Simulation summary

With DFT-r2SCAN, we obtain for SrMg2InSn (I4mm) a number of electrons in occupied 5p states per Sn atom of 4.0 and a tin 5p band centre (filled states only, Fermi level at zero) of -2.24 eV. With DFT-r2SCAN, we obtain for TiPdAgIn (#216) a number of electrons in occupied 5s states per In atom of 1.2, an indium 5s band centre (filled states only, Fermi level at zero) of -6.53 eV, a number of electrons in occupied 5p states per In atom of 2.7 and an indium 5p band centre (filled states only, Fermi level at zero) of -3.06 eV. With r2SCAN+rVV10, we obtain for SrHfBr6 (#12) a number of electrons in occupied 5d states per Hf atom of 2.5, a number of electrons in occupied 4p states per Br atom of 5.5 and a band center ε_4p − E_VBM of occupied Br states of -1.44 eV. With r2SCAN+rVV10, we obtain for Ba2ZnBiSb (#36) a number of electrons in occupied 5p states per Ba atom of 6.0, a band center ε_5p − E_VBM of occupied Ba states of -13.67 eV, a number of electrons in occupied 3d states per Zn atom of 10, a band center ε_3d − E_VBM of occupied Zn states of -7.15 eV, a number of electrons in occupied 6s states per Bi atom of 1.8 and a band center ε_6s − E_VBM of occupied Bi states of -10.24 eV.